Computed values

We ran r²SCAN+rVV10 on a single Cu adatom on the W(110) surface whose outermost layer is one-quarter Ag (remark: not checked against measurements; the added element's arrangement is assumed) and found that its hopping diffusion barrier in the easiest direction is 0.681 eV and its barrier for exchange with a surface atom is 0.500 eV.
When a single Cu adatom on Cu(111) with In in a quarter of its top layer is calculated with r²SCAN+rVV10 (remark: not checked against measurements; the added element's arrangement is assumed), the hopping diffusion barrier in the easiest direction is 0.490 eV and the barrier for exchange with a surface atom is 0.859 eV.